[rev-vdW-DF2] OH/NH-terminated β-Si3N4(0001) (6.0 and 6.0 nm⁻², respectively), ordered monolayer of the silanetriol C6H3F5O3Si (O-H* + R-Si(OH)3 → O-Si(OH)2R* + H2O, R = pentafluorophenyl), 1-molecule cell, 2 molecules/nm² (remark: the silanes aren't cross-linked): number of adsorbate–surface bonds averaged over the molecules = 1 per molecule, adsorbate–substrate bond distance r(Si–O) = 1.63 angstrom
[CCSD(T)//ωB97X-D3(BJ)] gas-phase dissociation BMe2(acac) → BMe2 + acac, acac: acetylacetonato (remark: not checked against measurements): 0 K bond dissociation energy = 5.64 eV